DFT results

[PBEsol+DMFT] FeGe2 (space group I4/mcm), Al substituting for Fe, 1 in 8: maximum dynamically screened moment of a d shell in the paramagnetic state = 1.188 μB, largest instantaneous d-shell magnetic moment = 1.998 μB